Calculated properties

[transition-state theory on ωB97M-V//r2SCAN+rVV10] hydroxylated α-cristobalite SiO₂(101) with 4.9 single silanols per nm², reaction O-VOCl2* + NH3 → O-VOCl(NH2)* + HCl (co-reactant's ligand exchange; following O-H* + VOCl3 → O-VOCl2* + HCl; the grafted V is bonded to one O of the surface), A = 1.63 nm² per surface cell (remark: r2SCAN+rVV10 missed its lab check on barriers; the products lie above the transition state): log10(rate/s⁻¹) per free site from the gas at 1 Torr, 100 °C = -2.2, log10(rate/s⁻¹) per free site from the gas at 1 Torr, 200 °C = -1.5, log10(rate/s⁻¹) per free site from the gas at 1 Torr, 300 °C = -1.0, log10(rate/s⁻¹) per free site from the gas at 1 Torr, 400 °C = -0.6, log10(k/s⁻¹) from the adsorbed state at 100 °C = -0.8, log10(k/s⁻¹) from the adsorbed state at 200 °C = 2.0
[transition-state theory on r2SCAN+rVV10] β-Si₃N₄ (0001) surface with NH₂ and NH densities of 6.0 and 6.0 nm⁻², respectively, reaction CoCp(CO)2 → Co(C5H5)(CO)* + CO (neutral ligand's displacement), A = 1.50 nm² per surface cell (remark: not checked against measurements; a spin crossing wasn't calculated; its electronic state is in doubt): log10(rate/s⁻¹) per free site from the gas at 1 Torr, 100 °C = -11.9, log10(rate/s⁻¹) per free site from the gas at 1 Torr, 200 °C = -9.3, log10(rate/s⁻¹) per free site from the gas at 1 Torr, 300 °C = -7.6, log10(rate/s⁻¹) per free site from the gas at 1 Torr, 400 °C = -6.3, log10(k/s⁻¹) from the adsorbed state at 100 °C = -6.4, log10(k/s⁻¹) from the adsorbed state at 200 °C = -2.4